Simulation summary

With SG4, we obtain for RuPtRh4Co2Al8 (P2/m) (remark: doubtful: a label or description may not fit the structure that was computed) an energy of mixing from RuRh2CoAl4 and PtRh2CoAl4 in the R-3m structure of -7.341 meV/atom.

Calculations on a neutral C antisite on the N site (site 1 of 3) in ZrNb3CN3 (P3m1) (32-atom simulation cell) with r2SCAN yield a mean outward shift of the defect site's first shell of neighbours of -0.013 Å and a largest shift of a host atom of 0.017 Å.

With PBEsol, we obtain for Mn on the W site in ZrWCoSi2 (I-4m2) (1/5 substitution) a substitution energy of -1.52 eV.

With r2SCAN, we obtain for a neutral B antisite on the Ga site in YRu2Ga2B (P4/mmm) (relative to the pure elements, supercell of 24 atoms) a formation energy of 1.20 eV.

With r2SCAN, we obtain for the (100) surface plane of RuRh4Pt4 (I4/mmm) (12.2 Å thick) a density of states within about 0.2 eV of the Fermi level of 1.441 states/eV per atom.

Calculations on Co2AgCu3 (P3m1) with LDA yield a density of states within about 0.4 eV of the Fermi level of 0.552 states/eV per atom, a spin polarisation near the Fermi level of -42.57 % and a largest spin moment on one atom of 1.703 μB.

Calculations on SnGeSe2S2 (P1) with rev-vdW-DF2 yield a formation energy of -0.31 eV/atom.

With rMS-RPBEl, we obtain for ZrTaSn2Se8 (P2/m) a density of states within about 0.4 eV of the Fermi level of 0.241 states/eV per atom.

Calculations on S on the I site (next to 4 K and 2 Na) in ordered K0.6Na0.4I (Immm) (1/15 substitution) with GW (G0W0 from r2SCAN) yield a computed gap between filled and empty levels of 3.088 eV.

With r2SCAN, we obtain for Ga substituting for Pb in alpha-PbO2 (Pbcn) (1 in 8) a net spin moment of the cell of 1.074 μB and a largest spin moment on one atom of 0.484 μB.

Calculations on a neutral Zr vacancy (next to 12 Cr and 4 Zr) in Zr3Cr8Al (P3m1) (relative to the pure elements, supercell of 36 atoms) with PBEsol yield a formation energy of 4.79 eV.

Calculations on NiCu7 (P2/m) with HSE03 yield a density of states within about 0.4 eV of the Fermi level of 0.286 states/eV per atom.

Calculations on CoPt2Cu2 (R-3m) with MACE-MPA-0 (machine-learned potential) yield a volume of 13.7 Å³/atom.

With r2SCAN+SOC, we obtain for the (001) surface plane of TiV5W6 (Immm) (6.5 Å thick) (remark: doubtful: it includes the strain energy of another functional's geometry) a surface energy of 3.19 J/m2.

Calculations on MgHg2ZnTe4 (Cm) with r2SCAN yield a computed band gap of 0.45 eV.

Calculations on the (101) surface plane of TaMoN (P4/nmm) (8.6 Å thick) with r2SCAN+SOC (remark: doubtful: it includes the strain energy of another functional's geometry) yield a surface energy of 3.42 J/m2.